Simulation summary

DFT (PBEsol) gives Ni substituting for Zn in tetragonal AlZn2Te4 in P-42m, tetragonal (1/8 substitution) a N(E) within ~0.4 eV of E_F of 0.499 states/eV per atom.
AM05 gives MgAl2Se2S2 in C2 a cell volume per atom of 24 Å^3/atom.
SOGGA predicts that Ti substituting for Mn in monoclinic IrMnZr in C2/m, monoclinic (1/12 substitution) (remark: doubtful) has a total spin magnetic moment of the cell of 1.605 Bohr magnetons.
rSCAN predicts that Ga substituting for Si (next to 3 Ge and 1 Si) in Ge3Si in C2 (1 in 6) (remark: doubtful: it includes the strain energy of another functional's geometry) has an energy of substitution of 0.4 eV.
DFT (PBEsol) gives trigonal MoTa2Ti6 in P-3, trigonal (remark: without LO-TO splitting) a highest phonon wavenumber at q = 0 (without LO–TO splitting) of 254 1/cm.
r2SCAN meta-GGA predicts that N substituting for O (site 1 of 3) in monoclinic ruthenium oxide (RuO2) in C2/m, monoclinic (1/24 substitution) has an energy of substitution of 2.3 eV.
DFT-LDA predicts that the (1 0 0) surface plane of tetragonal GaAg2BaGe in P4/nmm, tetragonal (film thickness 6.8 Å) has an electron work function of 3.3 eV.
MS-PBEl predicts that the (11-20) surface of BaAgZn2 in R-3m (6.7 Å film) has an electron work function of 2.8 eV.
r2SCAN+rVV10 predicts that W substituting for Tc in orthorhombic technetium(III) bromide (TcBr3) in Pmmn, orthorhombic (x_W = 12.5%) has a unit cell dimension a of 5.950 Å, a lattice constant b of 11.14 Å, a lattice parameter c of 6.433 Å, a mean distance between the dopant and its 7 nearest neighbours of 2.536 Å and a relative change in mean atomic volume of 0.995 %.
WC predicts that the (11-20) surface plane of rhombohedral ZnAgMgSr in R3m, rhombohedral (film thickness 9.3 Å) (remark: doubtful: it includes the strain energy of another functional's geometry) has a specific surface energy of 0.9 J/m^2.
r2SCAN+D3(BJ) predicts that Cu substituting for Mg in MgV2O6 in C2/c (1 in 4) has a calculated largest energy gap near the Fermi level of 1.214 eV and a calculated HOMO-LUMO gap of 1.214 eV.
HSE06 hybrid DFT predicts that Al substituting for In in orthorhombic InZn3Au4 in Pmma, orthorhombic (1/4 substitution) has an energy of substitution of -0.5 eV.